H-covered Si(110), reaction BCl3(g) + H* → BCl2* + HCl(g) (exchange with a surface group; the two bonds swap partners) at a surface Si atom, 1.25 nm² slab cell by transition-state theory on ωB97M-V//r2SCAN+rVV10 (remark: not checked against measurements) → log₁₀ of the first-order rate constant for reaction from the adsorbed state, in s⁻¹, at 800 °C 2.0
N solute atom at the [1-10]-axis Σ3 symmetric tilt CSL boundary on the (112) plane of bcc W, areal solute density 1/0.74 nm⁻² by RPBE (remark: only its sign in r2SCAN was checked against measurements) → Rice-Wang ΔW_sep per solute, most favorable free-surface site on either side of the fracture (< 0 embrittling) -1.33 eV
hexagonal La2O3 (space group P-3m1), interstitial Ru by r²SCAN (remark: this charge state isn't settled) → net atomic charge of Ru from Bader analysis, defect charge state +4 1.56 e
TiO2 in the rutile structure, (001)-oriented film under 0% epitaxial strain, P42/mnm symmetry, axes of the ideal rutile cell, a ≤ b by LDA (remark: the same calculation in r2SCAN+rVV10 missed its lab check; r2SCAN+rVV10 missed a lab check of how strain shifts anatase's soft mode; undoped rutile TiO2 comes out much too soft) → soft-mode frequency along the a axis 129 1/cm, soft-mode wavenumber along b 129 1/cm, c-axis soft-mode frequency 123 1/cm, soft-mode fraction of the ionic dielectric tensor component ε_ion,aa 0.97, fractional soft-mode contribution to ε_ion along b 0.97, proportion of the ionic dielectric response along c arising from the soft phonon 1
titanium monosilicide (space group Pnma), 0.2 atomic percent excess silicon by r2SCAN + dilute-defect thermodynamics (remark: this method missed its lab check on diffusion in compounds; a lower path may exist) → Arrhenius activation energy of Db for the Si antisite-vacancy pair at 300 °C, including defect formation and migration 2.63 eV
Cl⁻ + Rh(PF3)⁺ ion-pair channel of gas-phase RhCl(PF3) under electron impact by CCSD(T)//ωB97X-D3(BJ) (remark: not checked against measurements; a ground state's spin is unsure) → 0 K thermochemical threshold energy 7.46 eV
acidic Si-O hydrolysis of Si(OH)3-OTi(OH)3 (Ti silicate cluster) with H3O⁺(aq), 3 extra explicit H2O, [etchant] = 1 M, associative pathway by ωB97M-V/SMD//B3LYP-D4 (remark: this method missed its lab check; includes the metal's uptake of water; the metal may hold too few waters; forms with a further bridge, which can be much lower, were left out) → complexation free energy at 25 °C (reactant complex minus separated reactants) 19.9 kJ mol⁻¹, ΔG‡(TS1) vs. separated reactants (Si–O formation, 25 °C) 65.5 kJ mol⁻¹, relative free energy ΔG of the adduct IM1 at 25 °C (separated reactants taken as zero) 44.5 kJ mol⁻¹, ΔG(IM2) relative to isolated reactants (adduct, T = 25 °C) 61.3 kJ mol⁻¹, ΔG(TS3, Si–O cleavage) vs. separated reactants at 25 °C 63.5 kJ mol⁻¹, ΔG of the product complex vs. separated reactants (25 °C) 26.6 kJ mol⁻¹
the gas-phase reaction LaMe3 → LaMe2 + Me by ωB97M(2)//PBE0-D3(BJ) (remark: not checked against measurements) → bond dissociation enthalpy at 298 K 256.3 kJ mol⁻¹
the gas-phase dissociation PCl2(NCO) → PCl2 + NCO by CCSD(T)//ωB97X-D3(BJ) (remark: not checked against measurements) → bond dissociation energy at 0 K 3.57 eV
corundum-type gallium sesquioxide, hydrogen substitutional on oxygen (HO), +1 charge state, 1 × 10²⁰ defects per cm³, excluding scattering by free carriers, isotropic average by HSE06 (partly with r2SCAN force constants) + T-matrix and Boltzmann transport (remark: the same calculation in r2SCAN missed its lab check on dopants that give free carriers; the defect's scattering is probably a little low) → κL reduction at room temperature 6.5 %, increase in thermal resistivity at room temperature 4.8 m K/kW
cleavage of hydrogen from surface-bound SiH3F, with SiH2F and H both staying adsorbed, on tetragonal MoSi2(112) terminated by silicon by RPBE//rev-vdW-DF2 → activation energy from the adsorbed reactant 0.38 eV, transition-state energy referenced to the vapour-phase reactant 0.47 eV
ZB AlN containing 58.3% scandium (cation basis), relaxed lattice parameters and positions (zero stress), one Sc28Al20N48 SQS, no configurational averaging by LDA → a-axis lattice constant 4.610 Å
interstitial Cl in a non-crystalline In-Ga-Zn mixed oxide (In:Ga:Zn = 1:1:2 by moles of metal), at a site where it rests at charge -1 as a chloride ion, with Cl bonded to Zn at 2.46 Å, Zn at 2.56 Å, Zn at 2.61 Å, In at 2.72 Å, Fermi level at the conduction band minimum, against ½Cl2 by HSE06 (relaxed in HSE06) (remark: a learned potential made the glass; not checked against measurements; one site in one model) → defect formation energy, q = -1 -0.82 eV
gaseous NbCl5⁻, doublet, anion of: niobium pentachloride by ωB97X-D3(BJ) → zero point energy (ZPE) 0.159 eV, harmonic wavenumber of the lowest-frequency vibration 32 1/cm, highest harmonic vibrational frequency 407 1/cm
gas-phase dissociative electron attachment e⁻ + CH2SiMe3 → CH3Si(CH)(CH3)2⁻ + H, parent molecule: trimethylsilylmethyl radical by B2GP-PLYP-D3(BJ)//ωB97X-D3(BJ) (remark: not checked against measurements) → 0 K thermochemical threshold energy 3.50 eV
Cu3Au-type Cu3Pt by RPBE (remark: not checked against measurements) → ballistic conductance per unit area across the (001) plane 0.771 ×10¹⁵ S/m², ballistic conductance per unit area across the (110) plane 0.837 ×10¹⁵ S/m², ballistic conductance per unit area across the (111) plane 0.843 ×10¹⁵ S/m², orientation-averaged ballistic conductance per unit area 0.816 ×10¹⁵ S/m²